[a mean-field microkinetic model on r2SCAN+rVV10//rev-vdW-DF2 (worse than guessing on published processes)] thermal-mode ALD Ru on Ru(0001) (precursor: Ru(CH2C(CH3)C(CH3)CH2)(CO)3, co-reactant: (CH3)3CNH2), doses: 10 Pa for 2 s then 100 Pa for 10 s, with 5 s purges, dmbd: 2,3-dimethylbutadiene (remark: this model missed its lab check; the model has no sink for the precursor's carbon, so any that stays limits growth; no growth of Ru, with solid C favoured; that may be false, as this functional puts deposition too far uphill; not yet steady): net Ru loading per cycle at T = 100 °C = 0.00 atoms/nm², net Ru loading per cycle at T = 400 °C = 0.023 atoms/nm²
[a mean-field microkinetic model on RPBE//rev-vdW-DF2 (worse than guessing on published processes)] AB-type thermal ALD cycle (A = Ru(CO)5, B = SiH3CH3) for RuSi on the Ru/Si termination of CsCl-type RuSi(110), doses: 10 Pa for 2 s then 100 Pa for 10 s, with 5 s purges (remark: this model missed its lab check; growth from the precursor alone may be false; the model has no sink for the precursor's carbon, so any that stays limits growth; saturation is unsure, as dense layers rebuild the surface; unlimited, CVD-like growth from an endless supply of gas, off the film's composition, with solid C favoured): net Ru loading per cycle at T = 100 °C = 3.8 atoms/nm², net Si loading per cycle at T = 100 °C = 0.00 atoms/nm², net Ru loading per cycle at T = 200 °C = 82 atoms/nm², net Si loading per cycle at T = 200 °C = 0.065 atoms/nm², net Ru loading per cycle at T = 300 °C = 0.52 atoms/nm², net Si loading per cycle at T = 300 °C = 0.78 atoms/nm²